Calculated properties

According to RPBE//r2SCAN+rVV10, the etch step (*Ge)3Ge(CH3) + H2O(g) → (*Ge)2Ge(CH3)(OH) + *GeH (H2O breaking the Ge-Ge back bond) on H-Ge(111) surface with each top Ge atom singly terminated (1.25 nm² slab model) (remark: not checked against measurements) has an energy of adsorption before reaction (negative = favourable) of 0.04 eV and a reaction energy from separated reactants to product of 1.48 eV.